Within r²SCAN+rVV10, CdHg3S4 in I-42m, no. 121 is found to have a density ρ of 6.87 g cm⁻³, an energy relative to competing phases of 35 meV per atom and an E_coh of 2.33 eV per atom.
BaPb(BO3)2 in R-3 was studied in r2SCAN, where its density ρ equals 5.58 g cm⁻³, its energy relative to competing phases equals -7 meV per atom and its E_coh equals 5.72 eV per atom.
Within r²SCAN+rVV10, Sc5S6 in C2/m, no. 12 is found to have a density ρ of 3.34 g cm⁻³, an energy relative to competing phases of -31 meV per atom, an E_coh of 5.84 eV per atom and an electronic density of states at the Fermi level N(E_F) of 0.42 per eV per atom.
Within r²SCAN+rVV10, In3CuAs2Se2 in P-4m2, no. 115 is found to have a density ρ of 5.68 g cm⁻³, an energy relative to competing phases of 8 meV per atom and an E_coh of 3.39 eV per atom.